Calculated properties

SbBrF$_{2}$ (No. 14) / r2SCAN+D4 / formation energy from the elements: -1.87 eV/atom